Q: What does DD-PBE0 give for the nitrogen-on-oxygen substitutional defect in amorphous indium-gallium-zinc oxide (In:Ga:Zn molar ratio of 4:1:1) (remark: a learned potential made the glass; not checked against measurements, and a related check on crystals missed; the sites that gave a value needn't be typical)?
A: The σ(ΔE<sub>rxn</sub>) over sites for filling V_O from ½N<sub>2</sub> (q = +2 → -1, E<sub>F</sub> = E<sub>C</sub>) is 0.58 eV.

Q: What does DFT-r2SCAN give for Cl on O's site in amorphous In-Ga oxide (In:Ga = 1:1) (remark: a learned potential made the glass; not checked against measurements; the sites that gave a value needn't be typical)?
A: The σ(ΔE<sub>rxn</sub>) over sites for filling V_O from ½Cl<sub>2</sub> (q = 0 → +1, E<sub>F</sub> = E<sub>C</sub>) is 0.52 eV.

Q: What does DD-PBE0 give for the chlorine-on-oxygen substitutional defect in amorphous indium-gallium-zinc oxide (In:Ga:Zn molar ratio of 4:2:3) (remark: a learned potential made the glass; not checked against measurements)?
A: The σ(ΔE<sub>rxn</sub>) over sites for filling V_O from ½Cl<sub>2</sub> (q = 0 → +1, E<sub>F</sub> = E<sub>C</sub>) is 0.20 eV and the σ(ΔE<sub>rxn</sub>) over sites for filling V_O from ½Cl<sub>2</sub> (q = +2 → +1, E<sub>F</sub> = E<sub>C</sub>) is 0.40 eV.

Task: estimate the DD-PBE0 result for chlorine substituting for oxygen in amorphous indium zinc oxide with In:Zn = 5:1 (remark: a learned potential made the glass; not checked against measurements; the sites that gave a value needn't be typical).
Answer: σ(ΔE<sub>rxn</sub>) over sites for filling V_O from ½Cl<sub>2</sub> (q = +2 → +1, E<sub>F</sub> = E<sub>C</sub>) 0.40 eV and σ(ΔE<sub>rxn</sub>) over sites for filling V_O from ½Cl<sub>2</sub> (q = 0 → +1, E<sub>F</sub> = E<sub>C</sub>) 0.80 eV

Q: What does HISS give for the chlorine-on-oxygen substitutional defect in amorphous indium-gallium-zinc oxide (In:Ga:Zn molar ratio of 3:2:1) (remark: a learned potential made the glass; not checked against measurements)?
A: The σ(ΔE<sub>rxn</sub>) over sites for filling V_O from ½Cl<sub>2</sub> (q = 0 → +1, E<sub>F</sub> = E<sub>C</sub>) is 0.75 eV and the σ(ΔE<sub>rxn</sub>) over sites for filling V_O from ½Cl<sub>2</sub> (q = +2 → +1, E<sub>F</sub> = E<sub>C</sub>) is 0.60 eV.

Task: estimate the HISS result for the fluorine-on-oxygen substitutional defect in amorphous indium-gallium-zinc oxide (In:Ga:Zn molar ratio of 2:3:1) (remark: a learned potential made the glass; not checked against measurements).
Answer: σ(ΔE<sub>rxn</sub>) over sites for filling V_O from ½F<sub>2</sub> (q = 0 → +1, E<sub>F</sub> = E<sub>C</sub>) 0.57 eV and σ(ΔE<sub>rxn</sub>) over sites for filling V_O from ½F<sub>2</sub> (q = +2 → +1, E<sub>F</sub> = E<sub>C</sub>) 0.54 eV

Q: What does HSE06 (relaxed in HSE06) give for substitutional N at the O site in low-density amorphous InGaZnO<sub>4</sub> (ρ = 4.75 g/cm³) (remark: a learned potential made the glass; not checked against measurements, and a related check on crystals missed; the sites that gave a value needn't be typical)?
A: The σ(ΔE<sub>rxn</sub>) over sites for filling V_O from ½N<sub>2</sub> (q = +2 → -1, E<sub>F</sub> = E<sub>C</sub>) is 0.58 eV.

Task: estimate the DD-PBE0 result for Cl on O's site in amorphous In-Ga-Zn oxide (In:Ga:Zn = 2:1:1) (remark: a learned potential made the glass; not checked against measurements).
Answer: σ(ΔE<sub>rxn</sub>) over sites for filling V_O from ½Cl<sub>2</sub> (q = 0 → +1, E<sub>F</sub> = E<sub>C</sub>) 0.52 eV and σ(ΔE<sub>rxn</sub>) over sites for filling V_O from ½Cl<sub>2</sub> (q = +2 → +1, E<sub>F</sub> = E<sub>C</sub>) 0.68 eV

Task: estimate the DFT-r2SCAN result for fluorine substituting for oxygen in amorphous indium zinc oxide with In:Zn = 1:3 (remark: a learned potential made the glass; not checked against measurements; the sites that gave a value needn't be typical).
Answer: σ(ΔE<sub>rxn</sub>) over sites for filling V_O from ½F<sub>2</sub> (q = 0 → +1, E<sub>F</sub> = E<sub>C</sub>) 0.31 eV and σ(ΔE<sub>rxn</sub>) over sites for filling V_O from ½F<sub>2</sub> (q = +2 → +1, E<sub>F</sub> = E<sub>C</sub>) 0.39 eV